compound	space group	case	method	result	lab value
orthorhombic FeVOF₆	Ima2	-	r2SCAN+U	ρ 3.16 g/cc; decomposition energy (negative if stable) 114 meV per atom	-
tetragonal IrB	I4₁md	-	r2SCAN	ρ 15.92 g/cc; decomposition energy (negative if stable) 42 meV per atom; energy of cohesion 6.88 eV atom⁻¹; density of states at the Fermi level 0.36 per eV per atom	-
monoclinic ZnCo(SeO₃)₂	P2₁	-	r2SCAN+U	ρ 4.23 g/cc; decomposition energy (negative if stable) 32 meV per atom	-
triclinic K₂MgMo₂O₈·2H₂O	P1̄	-	r2SCAN	ρ 3.05 g/cc; decomposition energy (negative if stable) -17 meV per atom; energy of cohesion 4.74 eV atom⁻¹	density 3.037 g/cm³ (triclinic, X-ray density, X-ray powder diffraction)
SrCaGa4H4	P-3m1	-	r2SCAN	ρ 4.56 g/cc; energy of cohesion 2.94 eV atom⁻¹; density of states at the Fermi level 0.04 per eV per atom	-
FrCsSe2	R3m	-	r2SCAN	ρ 4.38 g/cc; decomposition energy (negative if stable) 56 meV per atom	-
triclinic GdTeI₆	P1	-	r2SCAN	ρ 4.65 g/cc; energy of cohesion 2.53 eV atom⁻¹	-
triclinic RbNb₃O₂N₄	P1̄	-	r2SCAN+rVV10	ρ 4.95 g/cc; energy of cohesion 6.24 eV atom⁻¹	-
cubic TiV₂Sn	Fm3̄m	-	r2SCAN	ρ 6.68 g/cc; decomposition energy (negative if stable) -106 meV per atom; energy of cohesion 4.64 eV atom⁻¹	-
monoclinic NaCuF₄	P2₁/c	-	r2SCAN	ρ 3.72 g/cc; decomposition energy (negative if stable) -12 meV per atom; energy of cohesion 3.56 eV atom⁻¹	-
cubic IrTeBr	F4̄3m	-	PBE	ρ 7.65 g/cc; decomposition energy (negative if stable) 41 meV per atom; energy of cohesion 3.94 eV atom⁻¹	-
fergusonite LuTaO₄	C2/c	-	PBE	ρ 9.54 g/cc; decomposition energy (negative if stable) 9 meV per atom; energy of cohesion 7.34 eV atom⁻¹	LuTaO4 (phase not stated): density 9.75 g/cm³
cubic LaRhSi	P2₁3	-	r2SCAN+rVV10	ρ 6.93 g/cc; decomposition energy (negative if stable) -25 meV per atom; energy of cohesion 6.00 eV atom⁻¹; density of states at the Fermi level 0.30 per eV per atom	-
orthorhombic HfTaCo	Fmmm	-	r2SCAN	ρ 14.20 g/cc; energy of cohesion 6.52 eV atom⁻¹; density of states at the Fermi level 0.78 per eV per atom	-
cubic HfCo₄Sn	F4̄3m	-	r2SCAN	ρ 10.74 g/cc; decomposition energy (negative if stable) 105 meV per atom; energy of cohesion 4.91 eV atom⁻¹; density of states at the Fermi level 1.05 per eV per atom	-
LiCr2F6	P-31c	-	PBE	ρ 3.68 g/cc; energy of cohesion 4.45 eV atom⁻¹; density of states at the Fermi level 0.31 per eV per atom	-
monoclinic Ba₄Cd₅Bi₈	C2/m	spin-restricted	r2SCAN	ρ 8.09 g/cc; energy of cohesion 2.45 eV atom⁻¹; density of states at the Fermi level 0.57 per eV per atom	-
tetragonal Sr₂GdTaO₆	I4/m	-	r2SCAN	ρ 7.03 g/cc; decomposition energy (negative if stable) 21 meV per atom; energy of cohesion 6.66 eV atom⁻¹	-
anti-CdI2-type Ti₂O	P3̄m1	-	r2SCAN	ρ 5.11 g/cc; decomposition energy (negative if stable) -28 meV per atom; energy of cohesion 6.05 eV atom⁻¹; density of states at the Fermi level 0.31 per eV per atom	density 5 g/cm³ (hexagonal, X-ray density)
orthorhombic CsTlSrTe₃	Cmcm	-	PBE	ρ 5.00 g/cc; decomposition energy (negative if stable) 43 meV per atom; energy of cohesion 2.86 eV atom⁻¹	-
V2MoO6	P42/mnm	-	r2SCAN	ρ 5.26 g/cc; decomposition energy (negative if stable) 10 meV per atom; energy of cohesion 6.01 eV atom⁻¹; density of states at the Fermi level 0.39 per eV per atom	-
hexagonal TaRhSn	P6̄2m	-	r2SCAN	ρ 12.93 g/cc; decomposition energy (negative if stable) 293 meV per atom; energy of cohesion 5.74 eV atom⁻¹; density of states at the Fermi level 0.76 per eV per atom	-
Mg(OH)2	Pmn21	-	vdW-DF-cx	ρ 2.23 g/cc; decomposition energy (negative if stable) 67 meV per atom	Mg(OH)2 (hexagonal, P-3m1): density 2.36 g/cm³ (298 K)
tetragonal PbSe	I4/m	-	r2SCAN+rVV10	ρ 7.10 g/cc; energy of cohesion 3.37 eV atom⁻¹	PbSe (Fm-3m): cohesive energy 523 kJ/mol (heats of formation); PbSe (cubic, Fm-3m): density 8.15 g/cm³
S5O4	I-4	-	rev-vdW-DF2	ρ 2.45 g/cc; decomposition energy (negative if stable) 144 meV per atom	-
orthorhombic TlBaBr₃	Pnma	-	r2SCAN	ρ 5.22 g/cc; decomposition energy (negative if stable) 23 meV per atom; energy of cohesion 3.52 eV atom⁻¹	-
orthorhombic LuCd₂F₇	Aem2	-	r2SCAN	ρ 7.17 g/cc; decomposition energy (negative if stable) 31 meV per atom; energy of cohesion 4.49 eV atom⁻¹	-
hexagonal La₂PdSi₃	P6/mmm	-	r2SCAN	ρ 5.88 g/cc; decomposition energy (negative if stable) -82 meV per atom; energy of cohesion 5.31 eV atom⁻¹; density of states at the Fermi level 0.52 per eV per atom	-
Th3P4-type U₃As₄	-	-	r2SCAN	ρ 10.56 g/cc; decomposition energy (negative if stable) -23 meV per atom; energy of cohesion 5.06 eV atom⁻¹; density of states at the Fermi level 0.45 per eV per atom	-
orthorhombic CeIrGe	Pnma	-	r2SCAN	ρ 11.44 g/cc; decomposition energy (negative if stable) 29 meV per atom; energy of cohesion 5.90 eV atom⁻¹; density of states at the Fermi level 0.64 per eV per atom	-
CaAu2Ge2	I4/mmm	-	PBE	ρ 9.08 g/cc; decomposition energy (negative if stable) 22 meV per atom; energy of cohesion 3.54 eV atom⁻¹; density of states at the Fermi level 0.31 per eV per atom	density 9.58 g/cm³ (ThCr2Si2 type, X-ray density, X-ray diffraction)
Co2FeSi	Fm-3m	-	PBE	ρ 7.53 g/cc; decomposition energy (negative if stable) 7 meV per atom; energy of cohesion 5.23 eV atom⁻¹; density of states at the Fermi level 0.74 per eV per atom	-